DFT results

## BaSrC4 (P-1)
hybrid DFT (HSE06) results
computed bandgap: 3.48 eV

## monoclinic SbS2 (C2, no. 5), on the lattice of AsS2
HSE06+D3(BJ) results
computed bandgap: 1.12 eV

## BaSr3O4 (Pm-3m), +2% biaxial strain in the (001) plane, other dimensions held
TASK results
computed bandgap: 3.94 eV

## tetragonal Cd4S3Se (I4/mmm, no. 139), +2% uniaxial strain along [100], other dimensions held
hybrid DFT (HSE06) results
computed bandgap: 0.83 eV

## trigonal SnHgS2 (P3m1, no. 156)
hybrid DFT (HSE06) results
remark: doubtful: it relaxed to a cell whose proportions differ from the given one's by over 8%
computed bandgap: 0.64 eV

## rhombohedral In2Ga2PAs3 (R3m, no. 160), at 4 GPa
DFT (LDA) results
computed bandgap: 0.00 eV

## monoclinic Ca4Mg2SSe5 (C2/m, no. 12)
evGW@r2SCAN results
computed bandgap: 4.53 eV

## YZn4Ag (F-43m), on the lattice of YPd4Ag
hybrid DFT (HSE06) results
computed bandgap: 0.00 eV

## HgZn3SSe3 (Cm)
DFT (r2SCAN) results
computed bandgap: 1.03 eV

## tetragonal ReNi8 (I4/mmm, no. 139)
AM05 results
computed bandgap: 0.00 eV

## orthorhombic Sn2Si3 (Imm2, no. 44), at 6 GPa
LDA+SOC results
computed bandgap: 0.00 eV

## tetragonal Nb3TiMo4 (P4/mmm, no. 123)
DFT-PBEsol results
computed bandgap: 0.00 eV

## cubic TiIrCoIn (F-43m, no. 216), on the lattice of ScIrCoIn
DFT (r2SCAN) results
computed bandgap: 0.00 eV

## Ba3MoO6 (C2/m)
PBE0+SOC results
computed bandgap: 4.06 eV

## tetragonal CaC4Se4 (I4_1/amd, no. 141)
DFT (r2SCAN) results
computed bandgap: 1.28 eV

## rhombohedral Cd3N2 (R-3c, no. 167)
hybrid DFT (HSE06) results
computed bandgap: 0.00 eV